Computed values

crystal, space group, case, theory, remark, avg. in-plane stress (+ = tension) [GPa]
Sr2ZnWO6, P21/c, -2% biaxial strain in the (001) plane, DFT (LDA), -, -4.133
Co2PdPt, "Pmmm, No. 47", "(001) plane strained biaxially by +1.5%, remaining dimensions unchanged", PET-OMat-S (machine-learned potential), -, 5.772
Cu3In2AlO6, C2/m, +4.5% biaxial strain in the (010) plane, DFT-PBEsol, -, 13.39
CN3Nb3Ti, "P4/mmm, No. 123", -2% equibiaxial strain in (001), DFT-r2SCAN, -, -16.06
HfO5W, "Cm, No. 8", "(100) plane strained biaxially by +1%, remaining dimensions unchanged", DFT-PBEsol, -, 3.680
AgZn3, "P-6m2, No. 187", +3.6% equibiaxial strain in (0001), PBE+D4, -, 4.508
lithium nickel oxide (LiNiO2), "P4/mmm, No. 123", "(110) plane strained biaxially by +1.5%, remaining dimensions unchanged", DFT-PBE, doubtful, 5.714
ordered W0.5Mo0.5Se0.25Te1.75, "P3m1, No. 156", -2% equibiaxial strain in (0001), rev-vdW-DF2, -, -3.392
Mo2O12TeW, "Cm, No. 8", -1% equibiaxial strain in (001), DFT-PBEsol, -, -4.177
ordered Sc0.5In0.5N, "R-3m, No. 166", -2.4% equibiaxial strain in (0001), DFT-PBEsol, -, -11.59
In2MgO6Zn2, "R3m, No. 160", +2.4% equibiaxial strain in (0001), DFT-PBEsol, -, 5.967
ideal β-cristobalite germanium dioxide, "Fd-3m, No. 227", "(110) plane strained biaxially by +2%, remaining dimensions unchanged", DFT-PBEsol, -, 4.921
In6Sn, "C2/m, No. 12", +1.5% equibiaxial strain in (001), DFT-PBEsol, -, 0.702
GeSi2N4, Cc, -2% biaxial strain in the (001) plane, DFT-PBEsol, -, -10.65
AsIn2N, "Pmn2_1, No. 31", +3.6% equibiaxial strain in (001), PBE+D3(BJ), -, 4.363
tetragonal BaTiO3, P4mm, "+2% biaxial strain in the (001) plane, other dimensions held", DFT-PBE, -, 6.444
Ge2SiN4, Cc, "+1.5% biaxial strain in the (001) plane, other dimensions held", DFT-PBEsol, -, 7.532
K2Si2O5, I41/a, +1% biaxial strain in the (110) plane, DFT-PBEsol, -, 0.716
Ir2Si2Th, "P4/nmm, No. 129", -1.5% equibiaxial strain in (001), DFT-r2SCAN, -, -4.684
ordered MgGe0.5Si0.5O3, "Cc, No. 9", "(010) plane strained biaxially by +2.4%, remaining dimensions unchanged", rigid-ion Morse (force field), -, 4.937
ordered Sn0.25Ge0.75Se0.75Te0.25, "Pm, No. 6", -1.5% equibiaxial strain in (001), rev-vdW-DF2, -, -1.141
tungsten trisulfide (WS3), "Pm-3m, No. 221", -1.2% equibiaxial strain in (111), DFT-PBEsol, -, -1.335
Mo2STe3, P3m1, +2% biaxial strain in the (0001) plane, rev-vdW-DF2, -, 3.046
Cu3InO2, "P2, No. 3", "(001) plane strained biaxially by +3.6%, remaining dimensions unchanged", DFT-PBE, -, 3.589
wurtzite magnesium telluride, -, +1.2% equibiaxial strain in (0001), DFT (LDA), -, 0.846
SrTiO3, R3m, +2.25% biaxial strain in the (11-20) plane, DFT (LDA), -, 6.993
CdSnO3, R32, +3% biaxial strain in the (0001) plane, DFT-PBEsol, -, 8.299
Cu4ScY3, "Im-3m, No. 229", +3% equibiaxial strain in (001), DFT (LDA), -, 4.088
GeSi10Sn, "Cm, No. 8", "(010) plane strained biaxially by -3.6%, remaining dimensions unchanged", DFT-PBE, -, -8.345
BiCuSe2, "Pmmn, No. 59", +1.6% equibiaxial strain in (010), PBE+D3(BJ), doubtful, 1.383
Al3B5N8, "C2, No. 5", "(100) plane strained biaxially by +3%, remaining dimensions unchanged", rev-vdW-DF2, -, 20.20
monoclinic HfO2, P21/c, +1.5% biaxial strain in the (001) plane, DFT-PBEsol, -, 6.233